Computed values

| formula | case | functional | remark | energy relative to the polar o-phase (Pca2_1) film [meV per formula unit] |
|---|---|---|---|---|
| monoclinic P21/c HfO<sub>2</sub> | pinned to the (111) surface mesh of the polar phase at +1% biaxial strain, own lowest-energy film orientation | r²SCAN | not checked against measurements | 22.7 |
| charge-compensated Ba-doped tetragonal ZrO<sub>2</sub> (P42/nmc) with Ba on 3.12% of cation sites and vacancies on 1.56% of O sites | Zr<sub>31</sub>BaO<sub>63</sub> SQS supercell, one configuration, matched to the polar phase's (111) plane at -2% biaxial strain, own lowest-energy orientation | r²SCAN+rVV10 | this method missed its lab check; the tetragonal cell is distorted, and is tetragonal only on average | -1.6 |
| ZrO<sub>2</sub> with the antipolar Pbca structure | pinned to the (001) surface mesh of the polar phase at -2% biaxial strain, own lowest-energy film orientation | r²SCAN+rVV10 | not checked against measurements | -43.2 |
| Sc-substituted m-phase ZrO<sub>2</sub> (P21/c) with a Sc cation fraction of 6.25% and a compensating O-vacancy fraction of 1.56% | Zr<sub>30</sub>Sc<sub>2</sub>O<sub>63</sub> SQS supercell, one configuration, matched to the polar phase's (001) plane at -1% biaxial strain, own lowest-energy orientation | r²SCAN+rVV10 | not checked against measurements | -26.3 |
| Pca2₁ ZrO<sub>2</sub> with 6.25% Al on cation sites, compensated by vacancies on 1.56% of O sites | Zr<sub>30</sub>Al<sub>2</sub>O<sub>63</sub> SQS supercell, one configuration, matched to the polar phase's (111) plane at -1% biaxial strain, own lowest-energy orientation | GGA-PBEsol | not checked against measurements; the polar phase is strongly distorted; the best-oriented polar phase is strongly distorted | 0.0 |
| antipolar orthorhombic (Pbca) HfO2 with Al on 6.25% of the cation sites and compensating vacancies on 1.56% of the O sites | clamped to the polar phase's (111) plane at -1% biaxial strain, in its own lowest orientation, one quasi-random Hf30Al2O63 cell | GGA-PBEsol | not checked against measurements | -3.6 |
| ZrO<sub>2</sub> (Pca2₁) doped with Ce at 6.25% of the cation sublattice | Zr<sub>30</sub>Ce<sub>2</sub>O<sub>64</sub> SQS supercell, one configuration, matched to the polar phase's (111) plane at +3% biaxial strain, own lowest-energy orientation | r²SCAN | not checked against measurements | 0.0 |
| t-phase HfO<sub>2</sub> (space group P42/nmc) with 6.25 cation% Ce | Hf<sub>30</sub>Ce<sub>2</sub>O<sub>64</sub> SQS supercell, one configuration, matched to the polar phase's (111) plane at +1% biaxial strain, own lowest-energy orientation | DFT-LDA | the same calculation in r2SCAN+rVV10 missed its lab check; the tetragonal cell is distorted, and is tetragonal only on average | 51.7 |
| polar orthorhombic (Pca21) HfO2 with uncompensated vacancies on 1.56% of the O sites | clamped to the polar phase's (111) plane at 0% biaxial strain, in its own lowest orientation, Hf32O63 cell | GGA-PBEsol | not checked against measurements | 0.0 |
| Sr-substituted m-phase ZrO<sub>2</sub> (P21/c) with a Sr cation fraction of 3.12% and a compensating O-vacancy fraction of 1.56% | Zr<sub>31</sub>SrO<sub>63</sub> SQS supercell, one configuration, matched to the polar phase's (111) plane at +1% biaxial strain, own lowest-energy orientation | r²SCAN+rVV10 | not checked against measurements | 26.0 |
| antipolar Pbca-ZrO<sub>2</sub> with 3.12% of the host cations replaced by magnesium and 1.56% of the oxygen sites left vacant to compensate | Zr<sub>31</sub>MgO<sub>63</sub> SQS supercell, one configuration, matched to the polar phase's (001) plane at -2% biaxial strain, own lowest-energy orientation | r²SCAN+rVV10 | not checked against measurements | -41.4 |
| La-substituted m-phase Hf<sub>0.5</sub>Zr<sub>0.5</sub>O<sub>2</sub> (P21/c) with a La cation fraction of 6.25% and a compensating O-vacancy fraction of 1.56% | Hf<sub>15</sub>Zr<sub>15</sub>La<sub>2</sub>O<sub>63</sub> SQS supercell, one configuration, matched to the polar phase's (111) plane at +3% biaxial strain, own lowest-energy orientation | DFT-LDA | not checked against measurements | -37.0 |
| ZrO<sub>2</sub> (Pca2₁) doped with Si at 6.25% of the cation sublattice | Zr<sub>30</sub>Si<sub>2</sub>O<sub>64</sub> SQS supercell, one configuration, matched to the polar phase's (111) plane at 0% biaxial strain, own lowest-energy orientation | r²SCAN+rVV10 | not checked against measurements | 0.0 |
| t-phase HfO<sub>2</sub> (space group P42/nmc) with 6.25 cation% Si | Hf<sub>30</sub>Si<sub>2</sub>O<sub>64</sub> SQS supercell, one configuration, matched to the polar phase's (001) plane at -2% biaxial strain, own lowest-energy orientation | HSE06 on r²SCAN+rVV10 geometries | the same calculation in r2SCAN+rVV10 missed its lab check; the tetragonal cell is distorted, and is tetragonal only on average | -42.0 |
| polar orthorhombic (Pca21) HfO2 with Ti on 6.25% of the cation sites | clamped to the polar phase's (111) plane at +1% biaxial strain, in its own lowest orientation, one quasi-random Hf30Ti2O64 cell | GGA-PBEsol | not checked against measurements | 0.0 |
| charge-compensated Y-doped tetragonal ZrO<sub>2</sub> (P42/nmc) with Y on 6.25% of cation sites and vacancies on 1.56% of O sites | Zr<sub>30</sub>Y<sub>2</sub>O<sub>63</sub> SQS supercell, one configuration, matched to the polar phase's (001) plane at +1% biaxial strain, own lowest-energy orientation | HSE06 on r²SCAN+rVV10 geometries | the same calculation in r2SCAN+rVV10 missed its lab check | 21.7 |
| monoclinic (P21/c) HfO2 with Mg on 3.12% of the cation sites and compensating vacancies on 1.56% of the O sites | clamped to the polar phase's (111) plane at -1% biaxial strain, in its own lowest orientation, one quasi-random Hf31MgO63 cell | GGA-PBEsol | not checked against measurements; the monoclinic phase is strongly distorted | 20.1 |
| antipolar Pbca-ZrO<sub>2</sub> with 6.25% of the host cations replaced by yttrium and 6.25% by tantalum | Zr<sub>28</sub>Y<sub>2</sub>Ta<sub>2</sub>O<sub>64</sub> SQS supercell, one configuration, matched to the polar phase's (001) plane at -2% biaxial strain, own lowest-energy orientation | GGA-PBEsol | not checked against measurements | -39.1 |
| Pca2₁ Hf<sub>0.5</sub>Zr<sub>0.5</sub>O<sub>2</sub> with 3.12% Ca on cation sites, compensated by vacancies on 1.56% of O sites | Zr<sub>16</sub>Hf<sub>15</sub>CaO<sub>63</sub> SQS supercell, one configuration, matched to the polar phase's (001) plane at +3% biaxial strain, own lowest-energy orientation | r²SCAN+rVV10 | not checked against measurements | -26.0 |
| monoclinic (P21/c) HfO2 with Sr on 3.12% of the cation sites and compensating vacancies on 1.56% of the O sites | clamped to the polar phase's (111) plane at +2% biaxial strain, in its own lowest orientation, one quasi-random Hf31SrO63 cell | GGA-PBEsol | not checked against measurements | -13.7 |
| monoclinic (P21/c) Hf0.5Zr0.5O2 with Al on 6.25% of the cation sites and compensating vacancies on 1.56% of the O sites | clamped to the polar phase's (001) plane at -2% biaxial strain, in its own lowest orientation, one quasi-random Hf15Zr15Al2O63 cell | r²SCAN | not checked against measurements | -38.5 |
| antipolar orthorhombic (Pbca) ZrO2 with Ti on 6.25% of the cation sites | clamped to the polar phase's (111) plane at +2% biaxial strain, in its own lowest orientation, one quasi-random Zr30Ti2O64 cell | HSE06 on r²SCAN+rVV10 geometries | not checked against measurements | 26.9 |
| Ba-substituted m-phase HfO<sub>2</sub> (P21/c) with a Ba cation fraction of 3.12% and a compensating O-vacancy fraction of 1.56% | Hf<sub>31</sub>BaO<sub>63</sub> SQS supercell, one configuration, matched to the polar phase's (001) plane at +3% biaxial strain, own lowest-energy orientation | HSE06 on r²SCAN+rVV10 geometries | not checked against measurements | -100.4 |
| polar orthorhombic (Pca21) ZrO2 with Ge on 6.25% of the cation sites | clamped to the polar phase's (111) plane at -1% biaxial strain, in its own lowest orientation, one quasi-random Zr30Ge2O64 cell | r²SCAN+rVV10 | not checked against measurements | -0.1 |